{"formula": "LaGa2", "sg": "P6/mmm, no. 191", "xc": "PBE", "average DOS within approximately ±0.2 eV of the Fermi level [states/eV per atom]": 0.550, "Fermi velocity averaged over the Fermi surface [10⁵ m/s]": 4.552}
{"formula": "PbGe3", "sg": "P3m1", "xc": "r2SCAN+SOC", "average DOS within approximately ±0.2 eV of the Fermi level [states/eV per atom]": 0.136}
{"formula": "Ti2CSi", "sg": "Pmmn", "case": "at 3 GPa", "xc": "PBE", "average DOS within approximately ±0.2 eV of the Fermi level [states/eV per atom]": 0.380}
{"formula": "KYPt2As2", "sg": "Pmm2, no. 25", "case": "keeping the KYPt2Sb2 lattice", "xc": "PBE", "average DOS within approximately ±0.2 eV of the Fermi level [states/eV per atom]": 0.514}
{"formula": "CeZrNi4", "sg": "F-43m, no. 216", "case": "under uniaxial strain of +2% in the [111] direction", "xc": "PBEsol", "average DOS within approximately ±0.2 eV of the Fermi level [states/eV per atom]": 1.502, "ΔE vs. the undeformed cell [meV per atom]": 3.088, "uniaxial tensile stress (negative in compression) [GPa]": 3.568}
{"formula": "HfSnSe2Te2", "case": "2D sheet, in-plane uniaxial ε = +1%, ⊥ shortest lattice translation", "xc": "PBEsol", "average DOS within approximately ±0.2 eV of the Fermi level [states/eV per atom]": 0.262, "ΔE vs. the undeformed cell [meV per atom]": 0.829, "uniaxial stress (tension positive) [N/m]": 0.524}
{"formula": "Hf3Zr2C2N3", "sg": "Cm, no. 8", "xc": "PBE", "average DOS within approximately ±0.2 eV of the Fermi level [states/eV per atom]": 0.238}
{"formula": "NdZn2Si2", "sg": "I4/mmm", "case": "at 2 GPa", "xc": "LDA", "average DOS within approximately ±0.2 eV of the Fermi level [states/eV per atom]": 2.585, "spin polarization near the Fermi level [%]": 82.44, "maximum spin magnetic moment on a single atom [Bohr magnetons]": 3.279}
{"formula": "Au3PdSn4", "sg": "P2/m, no. 10", "case": "under uniaxial strain of -2% in the [100] direction", "xc": "PBE", "average DOS within approximately ±0.2 eV of the Fermi level [states/eV per atom]": 0.356, "ΔE vs. the undeformed cell [meV per atom]": 3.120, "uniaxial tensile stress (negative in compression) [GPa]": -2.142}
{"formula": "Ta3NbC4", "sg": "C2/m", "case": "+1% uniaxial strain along [001]", "xc": "PW91", "average DOS within approximately ±0.2 eV of the Fermi level [states/eV per atom]": 0.341}
{"formula": "Fe2PtNi", "sg": "P2/m", "case": "+1.5% biaxial strain in the (001) plane", "xc": "RPBE", "average DOS within approximately ±0.2 eV of the Fermi level [states/eV per atom]": 0.966, "Fermi velocity averaged over the Fermi surface [10⁵ m/s]": 2.978, "spin polarization near the Fermi level [%]": -65.43, "maximum spin magnetic moment on a single atom [Bohr magnetons]": 2.903}
{"formula": "TaWS2Se2", "sg": "P3m1, no. 156", "xc": "PBE", "average DOS within approximately ±0.2 eV of the Fermi level [states/eV per atom]": 0.430}